First-principles data

We ran PET-OMat-S (machine-learned potential) on CoNiGe2 (Pmc21) and found that its energy of formation is -0.26 eV/atom.